First-principles data

1. diamond cubic Si (No. 227), O_i center, charge 0, C2 symmetry, local vibrational mode: the highest of 2, an asymmetric Si-O-Si stretch: RPBE at r2SCAN's lattice harmonic mode frequency ω (64-site supercell, Brillouin zone sampled at one point) 1074 1/cm
2. amorphous SiO2 surface carrying 4.1 × 10¹⁴ OH/cm², band of the Si-H stretch of SiH bonded to Cl and two O (one mode per cell) at the reacting site after the step O-SiHCl2* + H2O → O-SiHCl(OH)* + HCl (earlier: SiHCl3 binds at O-H and loses Cl as HCl), 1.5 nm² surface cell: r2SCAN+rVV10 (remark: such values missed their lab check in r2SCAN+rVV10; one small patch, and a learned potential made the glass; the product may have lower forms) harmonic frequency 2315 1/cm, anharmonic vibrational frequency in the Morse approximation 2240 1/cm, harmonic freq. (deuterated, H → D) 1667 1/cm